Crystal; System; Method; Remark; Result
V_O near the a-HfO₂/a-Al₂O₃ interface; d = 5.2 Å from interface 2 into a-HfO₂, local coordination 4 × Hf; r2SCAN; "one site in one model; a lower structure may be missing; the same calculation in HSE06 missed its lab check"; disproportionation energy U_eff for 2 D^q → D^(q+1) + D^(q−1), q = +1 -0.10 eV
interstitial-type H defect near the boundary of non-crystalline Al₂O₃ on non-crystalline InGa₃Zn₂O₈; depth of 5.5 Å in amorphous InGa₃Zn₂O₈ from interface 2, 1 O neighbor(s) in charge state +1, 2 Ga neighbor(s) in charge state -1; HISS; "one site in one model; the same calculation in HSE06 missed its lab check"; disproportionation energy U_eff for 2 D^q → D^(q+1) + D^(q−1), q = 0 -4.17 eV
N on O's site in amorphous In-Ga oxide (In:Ga = 2:1); at an O site originally bonded to Ga at 1.85 Å, In at 2.07 Å, In at 2.11 Å; DD-PBE0; "a learned potential made the glass; not checked against measurements, and a related check on crystals missed; a single hole may be bound too weakly; one site in one model; may include the glass's own relaxation"; correlation energy U including structural relaxation 0.68 eV
oxygen vacancy near the Al₂O₃/GaN(0001) interface; z = 1.1 Å into the a-Al₂O₃ from interface 1, GaN Ga face (0001) against amorphous Al₂O₃, coordinated by 2 Al and 1 Ga; HSE06; "one site in one model; includes a wider rearrangement of the stack; not converged with the cell's size; a lower structure may be missing; this method missed its lab check"; disproportionation energy U_eff for 2 D^q → D^(q+1) + D^(q−1), q = +1 -0.20 eV
single N-for-O substitution in an amorphous oxide with cation composition In:Ga:Zn = 10:1:1; where the host O had one 1.87 Å bond to Ga and two bonds to In of 2.19 and 2.31 Å; HSE06 (relaxed in HSE06); "a learned potential made the glass; not checked against measurements, and a related check on crystals missed; one site in one model"; correlation energy U including structural relaxation 0.60 eV
single N-for-O substitution in an amorphous oxide with cation composition In:Ga:Zn = 2:1:1; O site with d(O–Zn) = 1.94 Å and d(O–In) = 2.12, 2.14, 2.19 Å in the defect-free cell; DD-PBE0; "a learned potential made the glass; not checked against measurements, and a related check on crystals missed; a single hole may be bound too weakly; one site in one model"; correlation energy U including structural relaxation -0.63 eV
V_N near the Al₀.₂₅Ga₀.₇₅N/GaN(0001) interface, with the Al₀.₂₅Ga₀.₇₅N pseudomorphic; in GaN, 1.6 Å from interface 1 (GaN (0001), Ga face, against Al₀.₂₅Ga₀.₇₅N), 4 Ga neighbours; HSE06; "one site in one model; this method missed its lab check"; "disproportionation energy U_eff for 2 D^q → D^(q+1) + D^(q−1), q = +2 -0.09 eV; disproportionation energy U_eff for 2 D^q → D^(q+1) + D^(q−1), q = +1 2.67 eV; disproportionation energy U_eff for 2 D^q → D^(q+1) + D^(q−1), q = 0 0.07 eV"
oxygen interstitial defect in amorphous In-Ga-Zn oxide of metal composition In:Ga:Zn = 1:3:6; peroxo species when q = 0, r(O–Zn) = 1.92, 1.95, 2.24 Å and, for the partner atom, r(O′–Zn) = 1.98, 2.10 Å; HSE06; "a learned potential made the glass; not checked against measurements, and a related check on crystals missed; a single hole may be bound too weakly; one site in one model; includes a lasting rearrangement of the glass"; correlation energy U including structural relaxation -0.92 eV
peroxide center from intrinsic hole trapping (q = +2) in low-density amorphous InGaZnO₄ at 5.53 g/cc; on atoms within a few Å of an O site at the top of the valence band, originally bonded to Ga at 2.00 Å, Zn at 2.06 Å, In at 2.08 Å, In at 2.16 Å; HSE06; "a learned potential made the glass; not checked against measurements, and a related check on crystals missed; a single hole may be bound too weakly; one site in one model; includes a lasting rearrangement of the glass; a lower form of another sort isn't counted"; correlation energy U including structural relaxation -0.22 eV
Si vacancy near the interface of SiO2 on 4H-SiC(11-20); in 4H-SiC, 5.3 Å from interface 2, site coordinated by 4 C; r2SCAN; "one site in one model; the defect moves or rebonds away from this site; the same calculation in HSE06 missed its lab check"; "disproportionation energy U_eff for 2 D^q → D^(q+1) + D^(q−1), q = +1 0.62 eV; disproportionation energy U_eff for 2 D^q → D^(q+1) + D^(q−1), q = 0 -0.31 eV; disproportionation energy U_eff for 2 D^q → D^(q+1) + D^(q−1), q = -1 0.79 eV"
an O vacancy near the interface of amorphous ZrO2 on amorphous Al2O3; 3.0 Å into the amorphous Al2O3 from interface 1, at a site bonded to 3 Al; r2SCAN; "one site in one model; not converged with the cell's size; a lower structure may be missing; the same calculation in HSE06 missed its lab check"; disproportionation energy U_eff for 2 D^q → D^(q+1) + D^(q−1), q = +1 -0.69 eV
near-interface V_O at the 4H-SiC(0001)/Al₂O₃ interface; amorphous Al₂O₃ on 4H-SiC(0001̄) (C face), interface no. 2, 1.8 Å from the interface into the Al₂O₃, site with 3 Al nearest neighbours; TASK; "one site in one model; includes a wider rearrangement of the stack; not converged with the cell's size; a lower structure may be missing; the same calculation in HSE06 missed its lab check"; disproportionation energy U_eff for 2 D^q → D^(q+1) + D^(q−1), q = +1 0.07 eV
Si dangling bond (backed by three Si) near the interface of SiO2 on Si(001) under 1.5% biaxial compression; depth in Si = 0.9 Å, relative to interface 2; TASK; "one site in one model; the same calculation in HSE06 failed its lab check"; disproportionation energy U_eff for 2 D^q → D^(q+1) + D^(q−1), q = 0 1.16 eV
As dangling bond (back-bonded to two Ga) near the Al₂O₃/As-terminated GaAs(001) interface; 0.7 Å into the GaAs from its upper (001) interface with Al₂O₃, arsenic-terminated (interface 1); TASK; "one site in one model; the same calculation in HSE06 failed its lab check on Si and SiC"; disproportionation energy U_eff for 2 D^q → D^(q+1) + D^(q−1), q = 0 -0.42 eV
molecular O₂ trapped interstitially in an amorphous In/Ga/Zn oxide, In:Ga:Zn = 1:4:1; at a site beside a void where it rests at charge 0 as a triplet O2 molecule, with O bonded to Zn at 2.37 Å, and O bonded to Zn at 2.50 Å; r2SCAN; "a learned potential made the glass; not checked against measurements, and a related check on crystals missed; one site in one model"; correlation energy U including structural relaxation 0.59 eV
interstitial O₂ in amorphous In-Zn-O (In:Zn = 5:1); site: beside a void, form at q = 0: triplet O₂, metal bonds: none on the first O, In at 2.46 Å on the second O; HSE06 (relaxed in HSE06); "a learned potential made the glass; not checked against measurements, and a related check on crystals missed; one site in one model"; correlation energy U including structural relaxation 0.54 eV